{"compound": "the reaction AlH3(N(CH3)3)* → AlH3* + N(CH3)3* on Al/Ir-terminated IrAl(110) precovered with 6.8 Cl per nm²", "system": "1.02 nm² cell", "method": "optB88-vdW//rev-vdW-DF2", "remark": "the same calculation in rev-vdW-DF2 missed its lab check on clean surfaces' barriers; any barrier to entering the layer is left out", "TS energy vs. gas-phase reactant [eV]": -2.33}
{"compound": "elementary step CH3CH(CH3)OH* → CH3CH(CH2)OH* + H* on CH2CHCHCH2-covered Mo(110) with 1.8 preadsorbed CH2CHCHCH2 per nm²", "system": "simulation cell of 1.12 nm² in the surface plane", "method": "optB88-vdW//rev-vdW-DF2", "remark": "the same calculation in rev-vdW-DF2 missed its lab check on clean surfaces' barriers; the layer has a lower arrangement that the search missed; any barrier to entering the layer is left out", "TS energy vs. gas-phase reactant [eV]": -0.19}
{"compound": "bond-breaking step Ir(CH2CHCH2)(CO)3* → Ir(CH2CCH2)(CO)3* + H* on hydrogen-precovered iridium (211), 5.5 H nm⁻²", "system": "simulation cell of 1.82 nm² in the surface plane", "method": "rev-vdW-DF2", "remark": "this method missed its lab check on clean surfaces' barriers", "TS energy vs. gas-phase reactant [eV]": -2.85, "ΔETS relative to the clean surface (gas-phase reference for both) [eV]": 1.09}
{"compound": "reaction Ru(acac)2(CO)2* → Ru(acac)2(CO)* + CO* on Al-terminated RuAl(100) precovered with 1.9 acac per nm²", "system": "1.61 nm² cell, acac: acetylacetonate", "method": "r2SCAN+rVV10//rev-vdW-DF2", "remark": "the same calculation in rev-vdW-DF2 missed its lab check on clean surfaces' barriers; any barrier to entering the layer is left out", "TS energy vs. gas-phase reactant [eV]": -2.58}
{"compound": "reaction SiHCl3* → SiHCl2* + Cl* on Si-terminated PtSi(011) (axes b < a < c) precovered with 3.8 PF3 per nm²", "system": "simulation cell of 1.58 nm² in the surface plane", "method": "RPBE//rev-vdW-DF2", "remark": "the layer has a lower arrangement that the search missed; the barrier may be too high, as the path starts above the reactants' lowest state; the layer rearranges into a higher form than its reference, and a lower one may exist; the saddle is mainly another motion than the bond's breaking", "TS energy vs. gas-phase reactant [eV]": 1.81}
{"compound": "elementary step HCOOH* → COOH* + H* on CH2CHCHCH2-covered Ru(0001) with 2.0 preadsorbed CH2CHCHCH2 per nm²", "system": "simulation cell of 1.02 nm² in the surface plane", "method": "rev-vdW-DF2", "remark": "this method missed its lab check on clean surfaces' barriers; any barrier to entering the layer is left out", "TS energy vs. gas-phase reactant [eV]": -0.57}
{"compound": "the reaction Ni(CH2CHCH2)(Cp)* → Ni(CH2CHCH)(Cp)* + H* on Ni/Si-terminated NiSi(111) precovered with 4.3 I per nm²", "system": "1.16 nm² cell", "method": "optB88-vdW//rev-vdW-DF2", "remark": "the same calculation in rev-vdW-DF2 missed its lab check on clean surfaces' barriers; the layer rearranges into a higher form than its reference, and a lower one may exist; any barrier to entering the layer is left out", "TS energy vs. gas-phase reactant [eV]": 0.04}
{"compound": "reaction MeCpH* → (MeCp)* + H* on Si-terminated HfSi(210) (axes b < c < a)", "system": "MeCpH: 1-methylcyclopentadiene", "method": "RPBE//rev-vdW-DF2", "remark": "the saddle is mainly another motion than the bond's breaking", "TS energy vs. gas-phase reactant [eV]": 0.52}